## beta-Ga2O3, Li–H complex (Li(Ga)–H(i)), on the Ga site with 4 O neighbours at a mean 1.84 Å, net spin 1 μB at charge 0 and 0 μB at charge -1
DD-r²SCAN results
offset ΔQ of the potential energy curve minima for charge states 0 and -1: 2.38 amu^½ Å
maximum ionic displacement between the 0 and -1 charge states: 0.20 Å

## C in Fd-3m, vanadium (V, which isn't a vacancy) on C's site, net spin 0 μB at charge +1 and 1 μB at charge 0
DD-r²SCAN results
offset ΔQ of the potential energy curve minima for charge states +1 and 0: 4.00 amu^½ Å
maximum ionic displacement between the +1 and 0 charge states: 0.52 Å

## zinc-blende GaAs in F-43m, Pd on Ga's site, net spin 2 μB at charge +1 and 3 μB at charge 0
r2SCAN meta-GGA results
remark: the spin is unsure
offset ΔQ of the potential energy curve minima for charge states +1 and 0: 1.39 amu^½ Å
maximum ionic displacement between the +1 and 0 charge states: 0.05 Å

## bixbyite In2O3 in Ia-3, Te on O's site, net spin 0 μB at charge +4 and 1 μB at charge +3
DD-r²SCAN results
remark: it has rearranged away from the named sites; one charge is never the lowest (negative U)
offset ΔQ of the potential energy curve minima for charge states +4 and +3: 4.60 amu^½ Å
maximum ionic displacement between the +4 and +3 charge states: 0.34 Å

## Si on Hf's site near the interface of monoclinic HfO2(001) on amorphous SiO2, 1.3 Å into the monoclinic HfO2 from interface 1, at a site bonded to 7 O
HSE06 hybrid DFT results
remark: one site in one model; a metastable level; involves a charge at which the stack's own anions bond to each other; this method missed its lab check; includes rebonding
total mass-weighted displacement, +2/+1: 11.5 amu^½ Å

## diamond cubic Si, In–Ni complex (In(Si)–Ni(i)), net spin 1 μB at charge 0 and 0 μB at charge -1, in a metastable form at charge -1
r2SCAN meta-GGA results
offset ΔQ of the potential energy curve minima for charge states 0 and -1: 2.15 amu^½ Å
maximum ionic displacement between the 0 and -1 charge states: 0.25 Å

## monoclinic ZrO2 in P21/c, Ba on Zr's site, net spin 1 μB at charge -1 and 0 μB at charge -2
HISS results
remark: one charge is never the lowest (negative U)
offset ΔQ of the potential energy curve minima for charge states -1 and -2: 4.04 amu^½ Å
maximum ionic displacement between the -1 and -2 charge states: 0.39 Å

## zinc-blende SiGe in F-43m, Sb on Si's site next to a vacancy of Si, an ordered alloy, net spin 1 μB at charge 0 and 2 μB at charge -1
HISS results
remark: the same atoms are lower as another defect; the spin is unsure
offset ΔQ of the potential energy curve minima for charge states 0 and -1: 4.26 amu^½ Å
maximum ionic displacement between the 0 and -1 charge states: 0.24 Å